Calculated properties

compound & space group & case & method & remark & result & measured \\
\hline
AlN & F-43m & (110) surface, 14.0 Å film & WC & - & E$_{vac}$ − E$_{CBM}$ 3.01 eV & AlN (phase not stated): electron affinity = 1.9 eV (clean surface, approximate) \\
Al2 B1 In1 P4 & P3m1, trigonal & - & MS2 & doubtful: it includes the strain energy of another functional's geometry & ΔH$_{f}$ -0.27 eV atom⁻¹ & - \\